DFT results

formula  symmetry  case  functional  result
MnAl2  P4/mmm  spins parallel  AM05+SOC  largest orbital moment on one atom, in size 0.009 μB
BaSnBi2  Cmcm  +3% biaxial strain in the (100) plane  MACE-MPA-0 (machine-learned potential)  volume 36 Å³ per atom